We ran vdW-DF3-opt2 on Ga4AlN3P2 [C2] and found that its hole mass (harmonic mean over directions) is 0.320 m_e.
When the (11-20) facet of Sc2PBi [R-3m] (3.8 Å film) is calculated with PBEsol, the surface energy is 1.03 J/m².